Calculations on a (010)-oriented SnAuScS$_{2}$Se surface in Cmcm, #63 (7.0 Å film) with GGA-PBEsol yield a surface energy γ of 0.3 J m⁻².
Calculations on the (10-10) surface of Mg6MnGa2 in P-62m (13.9 Å film) with r²SCAN (remark: not the ground state) yield a surface energy γ of 0.8 J m⁻².
Calculations on a (100)-oriented alpha-ThCl$_{4}$ surface (12.9 Å film) with r2SCAN+D4 yield a surface energy γ of 0.2 J m⁻².
Calculations on a (11$\bar{2}$0)-oriented ZnCaAsH surface in R$\bar{3}$m, #166 (10.2 Å film) with GGA-PBEsol yield a surface energy γ of 0.7 J m⁻².
Calculations on the (001) surface of CaSe2O5 in C2/c (13.4 Å film) with BEEF-vdW (remark: doubtful: it includes the strain energy of another functional's geometry) yield a surface energy γ of 0.3 J m⁻².
Calculations on a (11$\bar{2}$0)-oriented Al$_{2}$CuAg$_{2}$ surface in R3m, #160 (7.1 Å film) with GGA-PBEsol yield a surface energy γ of 1.2 J m⁻².
With DFT-LDA, we obtain for a (100)-oriented Al$_{2}$BP$_{3}$ surface in Imm2, #44 (7.2 Å film) (remark: doubtful: it includes the strain energy of another functional's geometry) a surface energy γ of 1.0 J m⁻².
Calculations on a (101)-oriented InSc$_{8}$S$_{4}$ surface in I4/m, #87 (6.9 Å film) with PET-OMat-S (machine-learned potential) yield a surface energy γ of 1.1 J m⁻².
With GGA-PBEsol, we obtain for the (100) surface of SrCaTe4 in P4/nbm (10.3 Å film) a surface energy γ of 0.5 J m⁻².
Calculations on a (010)-oriented Al$_{2}$Sr$_{3}$Ge$_{2}$ surface in Immm, #71 (7.2 Å film) with HSE (remark: doubtful: it includes the strain energy of another functional's geometry) yield a surface energy γ of 0.9 J m⁻².
Calculations on a (100)-oriented CrMo$_{3}$C$_{4}$ surface in Imm2, #44 (7.1 Å film) with DFT-LDA (remark: doubtful: it includes the strain energy of another functional's geometry) yield a surface energy γ of 3.7 J m⁻².
Calculations on a (0001)-oriented Ni$_{3}$Rh surface in P6$_{3}$/mmc, #194 (4.1 Å film) with SevenNet-0 (machine-learned potential) yield a surface energy γ of 1.7 J m⁻².